[GGA-PBEsol] Ca2RuZn3 [No. 166], La at the Ca position, 1 of 8 replaced: ΔE_sub = -0.07 eV
[rev-vdW-DF2] WAl5 [No. 182], Lu at the W position, 1 of 8 replaced (remark: doubtful: it includes the strain energy of another functional's geometry): ΔE_sub = 0.58 eV
[r²SCAN+rVV10] ordered CdSiP0.5As1.5 [No. 5], Ge at the P position, 1 of 4 replaced: ΔE_sub = 1.52 eV
[r²SCAN+D3(BJ)] MoSTe [No. 156], P at the S position (site 1 of 3), 1 of 12 replaced: ΔE_sub = 1.37 eV